adsorbed In2 cluster on an α-cristobalite SiO2(101) slab with areal densities of 2.4 nm⁻² for OSi(CH3)3 and 2.4 nm⁻² for OH, most stable configuration found, no reaction with the surface
functional: HSE06+D3(BJ)//r²SCAN+rVV10
remark: the same calculation in r2SCAN+rVV10 missed its lab check; an atom lies within the surface; may include a change of the surface itself; includes the cost of raising sunken adatoms to the surface; the flat form isn't level
binding energy per atom relative to isolated adatoms (positive = bound): 0.29 eV
ΔE for detaching one adatom to infinite separation on the surface: 0.59 eV

In 3-mer on clean Si(100) reconstructed p(2×2) with buckled dimers, most stable configuration found, no reaction with the surface
functional: rev-vdW-DF2
remark: the same calculation in r2SCAN+rVV10 missed its lab check
binding energy per atom relative to isolated adatoms (positive = bound): 0.22 eV
ΔE for detaching one adatom to infinite separation on the surface: 0.56 eV
E_b = (E_slab + n E_atom − E_cluster/slab)/n: 2.81 eV